DFT results

formula & symmetry & case & method & remark & result \\
\hline
hydroxylated hexagonal La2O3(0001) with a surface OH concentration of 10.0 × 10¹⁴ cm⁻² & - & reaction O-Zr(NMe2)3* + H2O → O-Zr(NMe2)2(OH)* + HNMe2 (co-reactant's ligand exchange; following O-H* + Zr(NMe2)4 → O-Zr(NMe2)3* + HNMe2; the grafted Zr is bonded to one O and two OH of the surface), periodic surface cell, 1.20 nm² & ωB97M-V//r2SCAN+rVV10 & not checked against measurements & adsorption energy of the reactant before it reacts (negative values mean binding) -0.87 eV; reaction energy from separated reactants to separated products -0.67 eV; E(adsorbed products) − E(separated reactants), before desorption -0.83 eV; E_des of the gaseous product 0.16 eV \\
B diffusion along the Σ9 (114)[1-10] STGB in bcc Mo & - & - & DFT (r2SCAN) & this method missed its lab check & activation enthalpy of diffusion in the [1-10] direction, including any defect formation enthalpy 1.91 eV; activation enthalpy of diffusion in the [22-1] direction, including any defect formation enthalpy 3.57 eV; activation energy in the easiest direction minus the bulk value 0.63 eV; segregation-corrected activation energy difference, Qgb + E_seg − Q_bulk (easiest direction) -2.82 eV \\
a-GeO2 & - & reaction Ge-O + NH3 → Ge-NH2 + H-O of one molecule with one Ge-O bond, lowest identified by screening such bonds & rev-vdW-DF2 on r2SCAN+rVV10 geometries & barely checked against measurements; a learned potential made the glass; probably about 0.2 eV too low, to judge by coupled cluster on molecules; not counting bonds whose product is barely a minimum & saddle-point energy (isolated molecule + pristine glass taken as zero) -0.13 eV \\
cubic BN & - & Al_i center, N_defect = 1e20 cm^-3, charge state +1, free-carrier scattering omitted & PBEsol (partly with r2SCAN force constants) + T-matrix and Boltzmann transport & the same calculation in r2SCAN missed its lab check on dopants that give free carriers; the defect's scattering is probably a little low; from a small supercell, whose images affect the defect strongly & average phonon-defect relaxation rate 1/τ at 3 THz, force-constant change only 5.9 ns⁻¹; average phonon-defect relaxation rate 1/τ at 4 THz, force-constant change only 38 ns⁻¹; average phonon-defect relaxation rate 1/τ at 6 THz, force-constant change only 400 ns⁻¹; average phonon-defect relaxation rate 1/τ at 8 THz, force-constant change only 230 ns⁻¹; average phonon-defect relaxation rate 1/τ at 12 THz, force-constant change only 190 ns⁻¹; average phonon-defect relaxation rate 1/τ at 16 THz, force-constant change only 210 ns⁻¹ \\
polar o-HfO2 co-doped on the cation sublattice with Sc (6.25%) and V (6.25%) & - & zero stress, single Hf28Sc2V2O64 SQS, homogeneous polarization switching via Pbcm, O ions crossing the cation planes & r2SCAN+rVV10 & - & average volume per cation in the transition-state structure 31.96 Å3; calculated band gap (at the transition state) 2.07 eV \\
O_i in a-In-Ga-Zn-O (In:Ga:Zn = 3:1:1) & - & where, in charge state 0, a peroxide bond joins an O lying 1.99 Å from Zn and 2.18 Å from In to an O lying 2.15, 2.24 and 2.64 Å from three In atoms & DFT (r2SCAN) & a learned potential made the glass; not checked against measurements, and a related check on crystals missed; a single hole may be bound too weakly; one site in one model & Ec − ε(0/-) 0.00 eV; ε(0/-) − Ev 1.14 eV \\
a single In adatom on Os(0001) & - & - & r2SCAN+rVV10 & this method missed its lab check on barriers & lowest hopping diffusion barrier 0.098 eV \\
CC(O)CO_ads on iridium (100) & - & - & r2SCAN+rVV10//rev-vdW-DF2 & the same calculation in rev-vdW-DF2 missed its lab check & formation energy (gas-phase references: CH4, H2O, H2) 4.97 eV \\
amorphous In-Zn-O with In:Zn = 2:1 & - & 12 O atoms (those within 4 Å of the defect) at an O vacancy (charge +2; the missing O was bonded to 2 In and 2 Zn; nearest metals Zn at 2.0 Å, In at 2.2 Å, Zn at 2.3 Å, In at 2.4 Å and In at 3.6 Å) & DFT (r2SCAN) & not checked against measurements; a learned potential made the glass; includes a lasting rearrangement of the glass; without the cell's charged background, about 0.2 eV higher per unit of positive charge & mean initial-state chemical shift in O 1s binding energy with respect to the same sites in the defect-free host 0.04 eV \\
amorphous InGaZnO_x (In/Ga/Zn molar ratio 3/2/1) & - & In atom (with a share of the trapped electrons; neighbours O at 2.15, 2.21 and 2.22 Å; nearest metal Ga at 2.69 Å; 3.52 Å from the defect) at interstitial H (charge -1; as a hydroxyl; nearest metals Ga at 2.6 Å, Ga at 2.6 Å, In at 2.6 Å, Ga at 2.6 Å and In at 2.7 Å) & DFT (r2SCAN) & such values missed their lab check, which had only other elements; a learned potential made the glass; it may ionize in a larger cell; metals trap two of the electrons, and in HSE06 such forms are almost never as stable as charge +1 & quadrupole coupling constant C_Q of ¹¹⁵In -203 MHz; quadrupolar asymmetry 0.63 \\
GeH2(SiH3)–SiH3 + H2O (aqueous Ge–Si cleavage, SiGe cluster model) & - & direct mechanism in pure water, no adduct, 2 extra explicit H2O & PBE0-D3(BJ)/SMD//B3LYP-D4 & this method missed its lab check & ΔGRC relative to isolated reactants (T = 25 °C) 21.9 kJ mol⁻¹; Gibbs energy at 25 °C of the activated complex (forming Ge···O, breaking Ge···Si, transfer of H) minus that of the isolated reactants 201.6 kJ mol⁻¹; relative free energy of the product complex (PC) at 25 °C, with the sum of the isolated reactants set to zero 45.4 kJ mol⁻¹ \\
amorphous InGaZnO_x (In/Ga/Zn molar ratio 1/4/1) & - & O atom (bonded to 1 In and 2 Ga; 2.74 Å from the defect) at an O vacancy holding two H (charge +2; as one H on metal and a hydroxyl; the missing O was bonded to 3 Ga and 1 Zn; nearest metals Ga at 1.8 Å, Ga at 2.0 Å, Ga at 2.4 Å, Zn at 2.7 Å and Ga at 3.5 Å) & DFT (r2SCAN) & such values missed their lab check; a learned potential made the glass & ¹⁷O QCC (C_Q) 3.82 MHz; quadrupolar asymmetry 0.82 \\
low-density amorphous InGaZnO4 (5.24 g/cm³) & - & O atom (bonded to 3 In and 1 Zn; to 2 In and 2 Zn without the defect; 3.03 Å from the defect) at an O vacancy with one H 4.2 Å away (charge -1; as H on metal; the missing O was bonded to 2 In and 1 Zn; the metals nearest to the vacant site are In at 1.6 Å, In at 1.8 Å, Zn at 2.2 Å, Zn at 2.6 Å and In at 3.4 Å) & DFT (r2SCAN) & such values missed their lab check; a learned potential made the glass; metals trap two of the electrons, and in HSE06 such forms are almost never as stable as charge +1 & ¹⁷O QCC (C_Q) 2.18 MHz; quadrupolar asymmetry 0.70 \\
Re & P63/mmc & freestanding 2.95 nm thick membrane with (10-11) surface orientation, made, 28-atomic-layer slab, Re termination on both sides, each cut 0.35 Å above the adjacent layer, 300 K, current ∥ [11-2-3] & PBEsol on rescaled r2SCAN geometries & not checked against measurements & width-normalized ballistic conductance 26.3 G₀/nm; G_ballistic/A 0.695 ×10¹⁵ S/m²; conductance per unit cross section relative to bulk in the ballistic limit 0.487; CRTA conductivity divided by the bulk value at identical τ 0.270 \\
Ni(111): cyclo[C(CH3)N(CH3)SiHN(CH3)]* → cyclo[C(CH3)N(CH3)SiN(CH3)]* + H* & - & - & optB88-vdW//rev-vdW-DF2 & not checked against measurements & reaction energy for separately adsorbed reactants and products -0.45 eV \\
the reaction CH3CH(CH3)OH* → CH3CH(CH3)O* + H* on Ru(0001) precovered with 9.8 CO per nm² & - & 1.02 nm² cell & harmonic transition-state theory on r2SCAN+rVV10//rev-vdW-DF2 & the same calculation in rev-vdW-DF2 missed its lab check on clean surfaces' barriers; the barrier may be too high, as the path starts above the reactants' lowest state; any barrier to entering the layer is left out; may be too fast, as any rise to the separated fragments isn't counted & log10 of the reactive uptake coefficient at 300 °C, excluding site blocking by the layer -2.2 \\
zinc-blende ZnSe & F-43m & vacancy of Se, charge 0, atom: Se with 4 Zn at 2.38 to 2.48 Å, 4.0 Å from the defect & DFT (r2SCAN) & the vacancy's electrons may be shared out unevenly & ground-state Bader charge of Se -0.79 e; change in Se Bader charge relative to the perfect crystal 0.01 e \\
polar o-ZrO2 with 6.25% of the cations replaced by Ga and 1.56% of the O sites left vacant as compensation & - & coherent with the (111) plane of the polar phase at +3% biaxial strain, in its own most stable orientation, one SQS supercell (Zr30Ga2O63) & r2SCAN+rVV10 & the best-oriented polar phase is strongly distorted & mean qB(Ga) 2.00 e; mean qB(Zr) 2.69 e; mean qB(O) -1.34 e \\
ZnO (wurtzite), Li content 16.7% and Ga content 16.7% of cation sites & - & no applied stress, one SQS realization with cell contents Zn32Li8Ga8O48 & hybrid DFT (HSE06) & this method missed its lab check & calculated band gap (counting any defect levels) 2.26 eV \\
Ge & - & As_Ge–In_Ge center, at the experimental lattice parameters, charge state 0 & DFT (r2SCAN) & such values missed their lab check; one k-point can split like atoms by about 0.3 eV & initial-state Ge 2p core-level binding-energy shift relative to the perfect crystal, averaged over 3 atoms 3.1 Å from the defect center 0.35 eV; initial-state Ge 2p core-level binding-energy shift relative to the perfect crystal, averaged over 3 atoms 3.2 Å from the defect center -0.43 eV; initial-state Ge 2p core-level binding-energy shift relative to the perfect crystal, averaged over 2 atoms 4.2 Å from the defect center 0.08 eV; mean Ge 2p BE shift vs. defect-free bulk in the initial-state approximation (3 atoms 5.1 Å from the defect centre, lower-valued of 2 groups at this distance) -0.08 eV; mean Ge 2p BE shift vs. defect-free bulk in the initial-state approximation (3 atoms 5.1 Å from the defect centre, higher-valued of 2 groups at this distance) 0.05 eV \\
In in place of one Al atom 4.2 Å below the Al/Ru-terminated RuAl(110) surface & - & - & r2SCAN+rVV10 on rescaled rev-vdW-DF2 geometries & the same calculation in rev-vdW-DF2 missed its lab check on pure metals; the slab may have a lower magnetic state & substitution energy of In for Al (In referenced to gas-phase InH3 minus 3/2 H2, Al to solid Al) 0.04 eV \\
Rh(acac)3* -> Rh(acac)2* + acac* on Rh(111), acac precoverage 1.3 per nm² & - & 1.57 nm² cell, acac: acetylacetonate & harmonic transition-state theory on RPBE//rev-vdW-DF2 & any barrier to entering the layer is left out; DFT didn't follow the whole path; may be too fast, as any rise to the separated fragments isn't counted; further bonds break past the saddle & log10 of the reactive uptake coefficient at 300 °C, excluding site blocking by the layer -45.2 \\
the gas-phase protolysis Rh(CH2CHCH2)3 + PH3 → Rh(CH2CHCH2)2(PH2) + CH3CHCH2 & - & - & PW6B95-D3(BJ)//ωB97X-D3(BJ) & the same calculation in ωB97M-V missed its lab check on transition metals' reaction enthalpies & H(products) − H(reactants) at 298 K -21.5 kJ mol⁻¹ \\
bare TiC(100) & - & ordered monolayer of the carboxylic acid C9H18O2 (R-COOH → RCOO* + ½ H2, R = octyl), 4.29 molecules per nm², 2 per cell & rev-vdW-DF2 & this kind of calculation missed its lab check; such tilts were far too large & average chain tilt angle with respect to the surface normal 38 ° \\